DFT results

Task: estimate the HSE06 result for the silicon-vacancy pair (Si_Al–V_O) in theta-Al2O3 (remark: some electrons of Si_Al–v_O(-4) may be the host's own; Si_Al–v_O(-4) may not be converged).
Answer: μ_spin(q = -4) 1 Bohr magnetons